Calculated properties

compound, symmetry, method, result
B4Ca2Ni2Rh3, "Fmmm, no. 69", r²SCAN, average Bader charge of Ca 1.41 e; average Bader charge of Ni -0.03 e; average Bader charge of Rh -0.67 e; average Bader charge of B -0.19 e
K2NpO6Tl3, "C2/m, no. 12", r²SCAN shifted to the HSE06 gap, computed E_onset − E_g 0.97 eV; lowest photon energy with direct absorption coefficient α_dir ≥ 10 μm⁻¹ 3.69 eV; α_dir(589 nm) 0.00 per μm; ideal solar cell efficiency for a 0.5 μm thick absorber with direct absorption only 4.1 %